| Crystal | Symmetry | Case | Functional | Remark | Result | measured |
|---|---|---|---|---|---|---|
| V₂Ti₄C₃N₃ | P3m1, #156 | - | HSEsol | - | density of states within about 0.4 eV of the Fermi level 0.341 states/eV per atom | - |
| CdBeO₂ (110) surface | I4̄2d, #122 | 8.2 Å thick film | HSE03 | - | calculated smallest direct gap 3.026 eV | - |
| Mo₃Zr₂Si₄ (010) surface | P2₁/c, #14 | 6.7 Å thick film | AM05 | - | calculated band gap 0.0 eV | - |
| Y₂RbCsSe₄ (112̄0) surface | P6̄m2, #187 | 8.4 Å thick film | r2SCAN | - | ionization potential 4.5 eV | - |
| Sr4PbS5 | I4/mmm | O substituting for S (next to 6 Sr), 1 in 25 | HSE06 | - | calculated widest gap near the Fermi level 1.954 eV; calculated gap between filled and empty levels 1.954 eV | - |
| Pb2Sn2S3Se | R-3m | (10-10) surface, 3.6 Å film | HSE06 | - | calculated smallest direct gap 0.866 eV | - |
| Ta2TiC3 | Pmmm | neutral Ti-on-Ta antisite (site 2 of 3), 48-atom cell, from the pure elements | vdW-DF3-opt1 | doubtful: it includes the strain energy of another functional's geometry | formation energy -0.5 eV | - |
| AlIn₂P₃ | C222, #21 | Pᵢ (q = 0) defect, 24-site supercell, all Δμ = 0 relative to the elemental phases | rev-vdW-DF2 | doubtful: it includes the strain energy of another functional's geometry | formation energy 3.2 eV | - |
| PtFr₂H₄ | I4/mmm, #139 | V_Pt (q = 0) defect, 28-site supercell, all Δμ = 0 relative to the elemental phases | r2SCAN | - | formation energy 5.1 eV | - |
| Ba4BiSe2 | I41/amd | I substituting for Se, 1 in 8 | PBEsol | - | density of states within about 0.4 eV of the Fermi level 0.695 states/eV per atom | - |
| TaVW4 | P4/mmm | - | AM05 | - | density of states within about 0.4 eV of the Fermi level 0.497 states/eV per atom | - |
| layered lithium trititanate | - | In_Ti defect (site 3 of 3), sublattice concentration 1/12 | HSE06 | - | calculated widest gap near the Fermi level 2.550 eV; calculated gap between filled and empty levels 2.101 eV; net spin moment of the cell 1 μB; largest spin moment on one atom 0.769 μB | - |
| In₅ZnRh₂ | P4₂/m, #84 | Zn_In (q = 0) defect (2-fold site), 32-site supercell, all Δμ = 0 relative to the elemental phases | vdW-DF2 | doubtful: it includes the strain energy of another functional's geometry | formation energy -1.1 eV | - |
| Pb₄MgSe₅ (100) surface | C2/m, #12 | 12.2 Å thick film | LDA | - | electron affinity 3.7 eV | - |
| Pt₃PdCoFe₅ | Pmm2, #25 | - | EAM (force field) | - | volume 13 Å³ per atom | - |
| rhombohedral barium bismuthate | R3̄, #148 | Mn_Bi defect (site 2 of 2), sublattice concentration 1/6 | r2SCAN+rVV10 | doubtful: the moment doesn't fit the electron count, so bands are partly filled on this k-mesh | calculated gap between filled and empty levels 0.000 eV | - |
| Pd2Te3 | R-3 | (10-10) surface, 8.1 Å film | PBEsol | - | work function 4.7 eV | - |
| YbIr | - | (110) film, about 12 Å thick, with Ag for the outermost Ir | PBEsol | - | work function 3.4 eV | - |
| InAuTe₂ | P2₁, #4 | - | optB88-vdW | - | mean electron effective mass 0.30 electron masses | - |
| Ti₆CN₂ | P4₂/mnm, #136 | - | PBEsol | - | lowest optical phonon at the zone centre (negative if imaginary) 96.90 cm⁻¹ | - |
| Al₄Ni₅Zr | P4/mmm, #123 | V_Ni (q = 0) defect (site 2 of 3), 40-site supercell, all Δμ = 0 relative to the elemental phases | TM | doubtful: it includes the strain energy of another functional's geometry | formation energy 1.8 eV | - |
| GaNi₂Pt | I4̄m2, #119 | V_Ni (q = 0) defect (site 1 of 2), 32-site supercell, all Δμ = 0 relative to the elemental phases | PBEsol | - | formation energy 1.0 eV | - |
| Ni₂CoMo₂Si₄ (101̄0) surface | P3̄m1, #164 | 9.8 Å thick film | HSEsol | - | work function 4.7 eV | - |
| GaTiF₆ | R3̄, #148 | Cuᵢ (q = 0) defect, supercell size: 32 atoms | MVS | doubtful: the cells may differ in a second way, such as a distortion that only some of them made, so their differences needn't come from the stated change | density of states within about 0.4 eV of the Fermi level 0.190 states/eV per atom | - |
| Ga₄CoIr₂ | R3̄m, #166 | Ru_Ir defect, sublattice concentration 1/8 | HSE06 | doubtful: it includes the strain energy of another functional's geometry | substitution energy 0.8 eV | - |
| Al₂CoRh₂CrTi₂ | P4̄m2, #115 | Pt_Rh defect (site 1 of 2), sublattice concentration 1/8 | MACE-MPA-0 (machine-learned potential) | - | substitution energy -0.1 eV | - |
| Bi₂SrO₄ | C2/m, #12 | S_O defect (site 2 of 4), sublattice concentration 1/16 | r2SCAN+rVV10 | - | substitution energy 1.8 eV | - |
| vacancy-ordered double perovskite cesium hexaiodotellurate | - | - | r2SCANh | - | calculated widest gap near the Fermi level 2.104 eV; calculated gap between filled and empty levels 2.104 eV | optical gap = 1.59 eV (approximate, UV-visible diffuse reflectance) |
| Zn₈LaCa₃ | P3, #143 | V_Ca (q = 0) defect (next to 3 Ca, 1 La and 12 Zn), supercell size: 36 atoms | r2SCAN | - | density of states within about 0.4 eV of the Fermi level 0.454 states/eV per atom | - |
| škáchaite (CoCaC₂O₆) | - | V_C (q = 0) defect, supercell size: 40 atoms | r2SCAN+rVV10 | doubtful: the moment doesn't fit the electron count, so bands are partly filled on this k-mesh | net spin moment of the cell 14.24 μB; largest spin moment on one atom 2.737 μB | - |
| Sc6PtSe5 | C2/m | (010) surface, 17.2 Å film | r2SCAN | - | mean distance to the nearest neighbour 2.640 Å; distance between the film's outermost nuclei 15.79 Å; shortest distance between two atoms 2.487 Å | - |
| CaY2Se4 | Imma | (110) surface, 14.5 Å film | LDA | - | ionization potential 5.4 eV | - |